Calculated properties

Nb4CAs3(11-22) surface in P63/mmc
functional: r2SCAN
work function φ: 4.19 eV

ZnGa2GeN4 in Pmn21
functional: G0W0 from r²SCAN (with r²SCAN's spin-orbit coupling added)
calculated smallest direct gap from G0W0 with spin-orbit coupling: 3.45 eV
calculated G0W0+SOC direct–fundamental gap difference: 0.00 eV

Y3As2Se in Immm, spin-orbit: if heavy
functional: r2SCAN
300 K resistivity of 8-nm-wide square nanowires from r2SCAN, corrected for spin-orbit interaction where applicable: 32.9 μΩ·cm

ZnGa2SnP4 in I-42m, temperature: 300, grain: 20
functional: Boltzmann equation in r²SCAN
directionally averaged lattice thermal conductivity κL at 300 K from the r2SCAN phonon BTE: 50.21 W/mK
worst-direction phonon thermal conductivity kph at 300 K (Boltzmann transport, r2SCAN): 48.78 W/mK
anisotropy factor κ_lat(max)/κ_lat(min) at T = 300 K from the BTE with the r2SCAN meta-GGA: 1.04
mean relative spectral width of the phonon modes at 300 K from Boltzmann transport theory at the r²SCAN level: 0.42 %
wave-like tunneling fraction of the lattice thermal conductivity at 300 K from the Boltzmann transport equation with r2SCAN: 0.15 %
direction-averaged κL (r2SCAN, 300 K, 20 nm grains): 4.77 W/mK

Ca3Si2O4(CN2)3 in P-31m
functional: PBE0
calculated energy band gap: 5.51 eV

CsVTeO6 in Ima2, temperature: 300
functional: Boltzmann equation in PET-MAD, on a structure that the potential relaxed and DFT didn't
fractional contribution of the wave-like channel to κph at T = 300 K from the BTE using a machine-learning potential (MLP): 13.20 %
relative weight of the four-phonon channel in the scattering of phonons that carry heat, from MLIP-based Boltzmann transport at 300 K: 6.7 %
κ-weighted median phonon MFP (MLIP, BTE, 300 K): 10.1 nm
lattice thermal conductivity along the a axis at 300 K from the Boltzmann transport equation with a machine learning interatomic potential: 4.08 W/mK
κL along b at 300 K (BTE, MLIP): 3.67 W/mK
lattice thermal conductivity along [001] at 300 K obtained by solving the BTE with MLIP force constants: 2.56 W/mK

Cs2LiAs7(01-12) surface in R3m
functional: r²SCAN+rVV10
remark: perhaps lowered by a distortion
surface energy σ: 0.31 J m-2

Cs8In27Sb19 in R3, temperature: 300
functional: r²SCAN+rVV10
κL,c(300 K) from DFT (r2SCAN) + phonon BTE: 0.70 W/mK

AlTiN2 in R-3m
functional: r2SCAN
calculated energy band gap: 0.00 eV

AlC2P in Pmc21
functional: r2SCAN
bulk modulus B0: 208 GPa

YScO2(O2) in Cm, (11-1) surface plane
functional: r²SCAN+rVV10
surface energy σ: 1.10 J m-2

MgSb in Pbca
functional: r²SCAN+rVV10
calculated energy band gap: 1.14 eV